Calculated properties

r2SCAN+U run on MnGeO4 (space group I41md) finished: maximum atomic magnetic moment μ_max = 2.58 μ_B, net magnetization = 0.00 T, ferromagnetic stabilization energy relative to the lowest competing magnetic order = -14 meV per magnetic atom